Computed values

When ordered Si$_{1.5}$Ge$_{0.5}$C (P3m1) (pressurized to 1 GPa) is calculated with LDA, the average DOS within approximately ±0.4 eV of the Fermi level is 0.243 states/eV per atom.

When ordered AsGa$_{0.75}$Al$_{0.25}$N$_{2}$ (P$\bar{4}$) is calculated with PBE, the average DOS within approximately ±0.4 eV of the Fermi level is 0.082 states/eV per atom.

We ran PBE+D2 on AlB$_{7}$P$_{8}$ (Imm2) (pressurized to 1.5 GPa) and found that its average DOS within approximately ±0.4 eV of the Fermi level is 0.064 states/eV per atom.

We ran PBE on Ru$_{2}$CoNiSi$_{8}$ (R3m) and found that its average DOS within approximately ±0.4 eV of the Fermi level is 0.348 states/eV per atom.

When Ag$_{2}$Ni$_{3}$SbO$_{8}$ (R$\bar{3}$m) (pressurized to 4 GPa) is calculated with LDA, the average DOS within approximately ±0.4 eV of the Fermi level is 0.456 states/eV per atom, the electron spin polarization in an energy window around E$_{F}$ is 64.76 % and the largest on-site spin moment is 0.737 Bohr magnetons.

When Hf3CN2 (C2/m) is calculated with SCAN, the average DOS within approximately ±0.4 eV of the Fermi level is 0.237 states/eV per atom.

When WZrS$_{2}$Te$_{2}$ (Pm) (+2.4% strain along the [010] axis, no transverse cell relaxation) is calculated with optB88-vdW, the average DOS within approximately ±0.4 eV of the Fermi level is 0.331 states/eV per atom.

When Ta$_{3}$SnO$_{6}$ (P6$_{3}$/mcm) is calculated with PBEsol (remark: doubtful), the average DOS within approximately ±0.4 eV of the Fermi level is 0.226 states/eV per atom.

When ordered Ta$_{0.5}$Nb$_{0.5}$MoIr$_{2}$Si$_{2}$ (Pm) is calculated with PBEsol, the average DOS within approximately ±0.4 eV of the Fermi level is 0.528 states/eV per atom, the electron spin polarization in an energy window around E$_{F}$ is 1.82 % and the largest on-site spin moment is 0.344 Bohr magnetons.

When Co4NiSi10 (Immm) (-0.8% biaxial strain in the (001) plane) is calculated with PBEsol, the average DOS within approximately ±0.4 eV of the Fermi level is 0.291 states/eV per atom, the total energy per atom referenced to zero strain is 1.635 meV/atom and the direction-averaged in-plane stress σ$_{ip}$ (positive for tension) is -2.665 GPa.

We ran r2SCAN on C14 CaMg$_{2}$ and found that its average DOS within approximately ±0.4 eV of the Fermi level is 0.615 states/eV per atom.

When W$_{2}$MoReTe$_{8}$ (Pm) (pressurized to 6 GPa) is calculated with r2SCAN, the average DOS within approximately ±0.4 eV of the Fermi level is 0.371 states/eV per atom.

When Ga$_{2}$BiI (P3m1) is calculated with r2SCAN, the average DOS within approximately ±0.4 eV of the Fermi level is 0.291 states/eV per atom.

We ran PBE on LiCu$_{3}$O$_{8}$ (Amm2) and found that its average DOS within approximately ±0.4 eV of the Fermi level is 0.677 states/eV per atom.

We ran LDA on Pb$_{3}$HfSn$_{2}$S$_{9}$ (Cmmm) (remark: doubtful) and found that its average DOS within approximately ±0.4 eV of the Fermi level is 0.285 states/eV per atom.

When MoIrSiGe (Pmm2) is calculated with PBEsol, the average DOS within approximately ±0.4 eV of the Fermi level is 0.565 states/eV per atom.

When μ-Ta$_{7}$Fe$_{6}$ is calculated with PBEsol, the average DOS within approximately ±0.4 eV of the Fermi level is 1.067 states/eV per atom, the electron spin polarization in an energy window around E$_{F}$ is -12.27 % and the largest on-site spin moment is 1.211 Bohr magnetons.

When RuCo2Ni2Si10 (I4mm) (-2.25% biaxial strain in the (001) plane) is calculated with PBE, the average DOS within approximately ±0.4 eV of the Fermi level is 0.282 states/eV per atom.

We ran LDA on Pt2SSe3 (P-1) and found that its average DOS within approximately ±0.4 eV of the Fermi level is 0.237 states/eV per atom.

When HgSTe4 (Pmmn) (at 6 GPa) is calculated with SCAN (remark: doubtful), the average DOS within approximately ±0.4 eV of the Fermi level is 0.423 states/eV per atom.

We ran rVV10 on ordered W$_{0.5}$Mo$_{0.5}$Si$_{2}$ (Cmme) (+2% (010) biaxial strain, out-of-plane dimension fixed) and found that its average DOS within approximately ±0.4 eV of the Fermi level is 0.129 states/eV per atom.

We ran PBEsol on Ta$_{7}$WC$_{6}$Si$_{2}$ (Cm) ([001] axis strained uniaxially by +1.6%) and found that its average DOS within approximately ±0.4 eV of the Fermi level is 0.394 states/eV per atom.

When Cu15Al4 (P4/mmm) (-3% biaxial strain in the (001) plane, other dimensions held) is calculated with PBE, the average DOS within approximately ±0.4 eV of the Fermi level is 0.305 states/eV per atom, the total energy per atom referenced to zero strain is 21.97 meV/atom and the direction-averaged in-plane stress σ$_{ip}$ (positive for tension) is -9.916 GPa.

We ran LDA on NbWMo2S8 (Pmm2) (remark: doubtful) and found that its average DOS within approximately ±0.4 eV of the Fermi level is 0.241 states/eV per atom.